Simulation summary

YAlSi2O7 (C2) by SevenNet-l3i5 (machine-learned potential) -> heat of formation -3.01 eV/atom
cadmium indium selenide (CdIn2Se4) (Ama2) by MACE-MPA-0 (machine-learned potential) -> heat of formation -0.58 eV/atom
Zn2In2O5 (P63/mmc) by revPBE (remark: doubtful: it includes the strain energy of another functional's geometry) -> heat of formation -1.35 eV/atom
Ti2NbTa2C5 (Imm2) by LAK -> heat of formation -0.79 eV/atom
AuAgHg6 (R-3m) by r2SCAN+rVV10 (remark: doubtful: it includes the strain energy of another functional's geometry) -> heat of formation 0.11 eV/atom
6H-germanium carbide (P63mc), P63mc configuration 2 prior to optimization by SevenNet-0 (machine-learned potential) -> heat of formation 0.41 eV/atom
CuSn2SbCl8 (P4mm) by PBE (remark: doubtful: it includes the strain energy of another functional's geometry) -> heat of formation -0.65 eV/atom
Ga3InAs3Sb (Cm) by PBE+D3(BJ) (remark: doubtful: the cell isn't fully relaxed) -> heat of formation -0.21 eV/atom